HSE gives V<sub>O</sub>-Sc<sub>Hf</sub> in monoclinic hafnium oxide (space group P2<sub>1</sub>/c, No. 14) (on the O site with 3 Hf neighbours at a mean 2.08 Å, net spin 1 μB at charge 0 and 0 μB at charge -1, in a metastable form at charge -1) (remark: such values missed their lab check) a reorganization energy in charge state 0, from the optimized geometry of charge state -1 of 1.01 eV, a Huang-Rhys parameter for charge state 0, from the relaxed geometry of charge state -1 of 28, a ħΩ (charge 0, 0/-1 configuration coordinate) of 29 meV, a reorganization energy in charge state -1, from the optimized geometry of charge state 0 of 0.94 eV, a Huang-Rhys parameter for charge state -1, from the relaxed geometry of charge state 0 of 27 and a ħΩ (charge -1, 0/-1 configuration coordinate) of 28 meV.
HSE gives a Re<sub>Al</sub> center in wurtzite aluminum nitride (net spin 4 μB at charge 0 and 5 μB at charge -1, in a metastable form at charge 0) (remark: such values missed their lab check) a reorganization energy in charge state 0, from the optimized geometry of charge state -1 of 0.88 eV, a Huang-Rhys parameter for charge state 0, from the relaxed geometry of charge state -1 of 33, a ħΩ (charge 0, 0/-1 configuration coordinate) of 22 meV, a reorganization energy in charge state -1, from the optimized geometry of charge state 0 of 0.92 eV, a Huang-Rhys parameter for charge state -1, from the relaxed geometry of charge state 0 of 32 and a ħΩ (charge -1, 0/-1 configuration coordinate) of 24 meV.
r²SCAN predicts that a Mo<sub>Ti</sub> center in tetragonal strontium titanate (net spin 2 μB at charge 0 and 3 μB at charge -1) (remark: depends on the cell's size; may include a distortion of the host itself; such values missed their lab check) has a reorganization energy in charge state 0, from the optimized geometry of charge state -1 of 0.54 eV, a Huang-Rhys parameter for charge state 0, from the relaxed geometry of charge state -1 of 9.6, a ħΩ (charge 0, 0/-1 configuration coordinate) of 37 meV, a reorganization energy in charge state -1, from the optimized geometry of charge state 0 of 0.50 eV, a Huang-Rhys parameter for charge state -1, from the relaxed geometry of charge state 0 of 8.7 and a ħΩ (charge -1, 0/-1 configuration coordinate) of 36 meV.
HSE gives V<sub>Si</sub>-Zr<sub>Si</sub> in quartz (silica) (space group P3<sub>2</sub>21, No. 154) (net spin 0 μB at charge -2 and 1 μB at charge -3, in a metastable form at charge -2) (remark: it has rearranged away from the named sites; the same atoms are lower as another defect; a lower electronic state was found; one charge is never the lowest (negative U); an unsure charge correction; such values missed their lab check) a reorganization energy in charge state -2, from the optimized geometry of charge state -3 of 2.61 eV and a reorganization energy in charge state -3, from the optimized geometry of charge state -2 of 4.41 eV.
HSE predicts that As on Si's site next to Sb on Si's site in diamond cubic Si (space group Fd-3m) (net spin 0 μB at charge +2 and 1 μB at charge +1) (remark: the pair isn't bound at some charges; such values missed their lab check) has a reorganization energy in charge state +2, from the optimized geometry of charge state +1 of 0.09 eV, a Huang-Rhys parameter for charge state +2, from the relaxed geometry of charge state +1 of 3.7, a ħΩ (charge +2, +2/+1 configuration coordinate) of 24 meV, a reorganization energy in charge state +1, from the optimized geometry of charge state +2 of 0.05 eV, a Huang-Rhys parameter for charge state +1, from the relaxed geometry of charge state +2 of 2.7 and a ħΩ (charge +1, +2/+1 configuration coordinate) of 18 meV.
r²SCAN gives V<sub>Ga</sub>-Si<sub>As</sub> in cubic gallium arsenide (net spin 1 μB at charge -1 and 0 μB at charge -2) (remark: one charge is never the lowest (negative U); depends on the cell's size; such values missed their lab check) a reorganization energy in charge state -1, from the optimized geometry of charge state -2 of 0.06 eV, a Huang-Rhys parameter for charge state -1, from the relaxed geometry of charge state -2 of 4.2, a ħΩ (charge -1, -1/-2 configuration coordinate) of 11 meV, a reorganization energy in charge state -2, from the optimized geometry of charge state -1 of 0.08 eV, a Huang-Rhys parameter for charge state -2, from the relaxed geometry of charge state -1 of 5.0 and a ħΩ (charge -2, -1/-2 configuration coordinate) of 13 meV.
r²SCAN predicts that V<sub>C</sub>-Sc<sub>Si</sub> in 4H-silicon carbide (space group P6<sub>3</sub>mc, No. 186) (on the hexagonal site of C and the quasi-cubic site of Si, net spin 1 μB at charge 0 and 0 μB at charge -1) (remark: the spin is unsure; such values missed their lab check) has a reorganization energy in charge state 0, from the optimized geometry of charge state -1 of 0.41 eV, a Huang-Rhys parameter for charge state 0, from the relaxed geometry of charge state -1 of 7.9, a ħΩ (charge 0, 0/-1 configuration coordinate) of 44 meV, a reorganization energy in charge state -1, from the optimized geometry of charge state 0 of 0.38 eV, a Huang-Rhys parameter for charge state -1, from the relaxed geometry of charge state 0 of 7.3 and a ħΩ (charge -1, 0/-1 configuration coordinate) of 45 meV.
DD-r²SCAN gives V<sub>Zn</sub>-F<sub>O</sub> in B4 zinc oxide (net spin 2 μB at charge +1 and 1 μB at charge 0) (remark: such values missed their lab check) a reorganization energy in charge state +1, from the optimized geometry of charge state 0 of 0.76 eV, a Huang-Rhys parameter for charge state +1, from the relaxed geometry of charge state 0 of 24, a ħΩ (charge +1, +1/0 configuration coordinate) of 26 meV, a reorganization energy in charge state 0, from the optimized geometry of charge state +1 of 0.97 eV, a Huang-Rhys parameter for charge state 0, from the relaxed geometry of charge state +1 of 28 and a ħΩ (charge 0, +1/0 configuration coordinate) of 31 meV.